## Ba1 Br1 Ca1 Sb1 in R-3m, rhombohedral, neutral antimony interstitial, 32 atoms per supercell, pure elements as reference
DFT-HSE06 results
remark: doubtful: it includes the strain energy of another functional's geometry
formation energy: 1.33 eV

## ordered Si0.5Ge0.25Sn0.25 in P1, triclinic, neutral germanium antisite on the silicon site (next to 3 Ge and 1 Sn), 32 atoms per supercell, pure elements as reference
PET-MAD-S 1.6 (machine-learned potential) results
formation energy: -0.14 eV

## Cd3 Pb1 S1 Se3 in Pmm2, orthorhombic, neutral selenium-site vacancy (next to 3 Cd and 1 Pb), 32 atoms per supercell, pure elements as reference
DFT-PBEsol results
formation energy: 2.04 eV

## In1 La2 Pt3 Si4 in P-4m2, tetragonal, neutral lanthanum-site vacancy, 30 atoms per supercell, pure elements as reference
DFT-HSE06 results
remark: doubtful: it includes the strain energy of another functional's geometry
formation energy: 5.08 eV

## monoclinic NaOH in P21/m, monoclinic, neutral oxygen-site vacancy, 24 atoms per supercell, pure elements as reference
WC results
remark: doubtful: it includes the strain energy of another functional's geometry
formation energy: 3.59 eV

## Br6 Cs2 Hg1 Sn1 in R-3, rhombohedral, neutral bromine interstitial, 30 atoms per supercell, pure elements as reference
DFT (LDA) results
remark: doubtful: it includes the strain energy of another functional's geometry
formation energy: -0.45 eV

## hcp Ba in P63/mmc, neutral Ba vacancy, 36-atom cell, from the pure elements
r²SCAN+D3(BJ) results
remark: doubtful: it includes the strain energy of another functional's geometry
formation energy: 1.23 eV

## Pt2 Se8 Sn1 Ti1 in C2/m, monoclinic, neutral platinum antisite on the selenium site (site 3 of 4), 24 atoms per supercell, pure elements as reference
DFT-r2SCAN results
remark: doubtful: it includes the strain energy of another functional's geometry
formation energy: 1.19 eV